Calculated properties

We ran DFT (r2SCAN) on Ir substituting for Co (site 3 of 5) in RuCo (space group P3m1) (20% Ir) and found that its density of states within about 0.4 eV of the Fermi level is 0.979 states/eV per atom, its spin polarisation near the Fermi level is -11.74 %, its net spin moment of the cell is 7.357 μB and its largest spin moment on one atom is 1.922 μB.
We ran hybrid DFT (HSE06) on BaSr2Au3O6 (space group C2/m) (remark: doubtful: the cells may differ in a second way, such as a distortion that only some of them made, so their differences needn't come from the stated change) and found that its density of states within about 0.4 eV of the Fermi level is 0.720 states/eV per atom and its energy of mixing from BaAuO2 and SrAuO2 in the R-3m structure is -16.84 meV/atom.
We ran DFT (PBEsol) on LaRhNiSnAs (space group P4/nmm) and found that its density of states within about 0.4 eV of the Fermi level is 0.663 states/eV per atom.
When Sn4Se3STe4 (space group Cm) is calculated with vdW-DF3-opt2, the density of states within about 0.4 eV of the Fermi level is 0.298 states/eV per atom.
We ran DFT (r2SCAN) on Ta substituting for Nb in C14 NbCo2 (space group P63/mmc) (1 in 12) and found that its density of states within about 0.4 eV of the Fermi level is 1.145 states/eV per atom, its spin polarisation near the Fermi level is -19.82 %, its net spin moment of the cell is 45.47 μB and its largest spin moment on one atom is 1.802 μB.
When a neutral V_{Ge} center (site 1 of 5) in Sn6Ge5Si (space group P3m1) (36-atom supercell) is calculated with HSEsol, the density of states within about 0.4 eV of the Fermi level is 0.186 states/eV per atom.
When a Sn_{Sb} center in La6RhSb2 (space group P31m) (substituted fraction x = 1/6) is calculated with DFT (PBEsol), the density of states within about 0.4 eV of the Fermi level is 1.194 states/eV per atom.
When Au2AgTe4 (space group C2/c) is calculated with r2SCAN+D3(BJ), the density of states within about 0.4 eV of the Fermi level is 0.388 states/eV per atom.
When SnGe2Si5 (space group P3m1) is calculated with DFT (PBEsol), the density of states within about 0.4 eV of the Fermi level is 0.130 states/eV per atom.
We ran hybrid DFT (HSE06) on PuSi2 (space group P6/mmm) (remark: not the ground state) and found that its density of states within about 0.4 eV of the Fermi level is 0.426 states/eV per atom, its spin polarisation near the Fermi level is 23.36 % and its largest spin moment on one atom is 5.064 μB.
When a neutral V_{N} center in BaCuN (space group P42/mmc) (24-atom supercell) is calculated with DFT (PBEsol), the density of states within about 0.4 eV of the Fermi level is 0.312 states/eV per atom.
When Ti13Nb3 (space group Amm2) is calculated with vdW-DF2, the density of states within about 0.4 eV of the Fermi level is 1.466 states/eV per atom.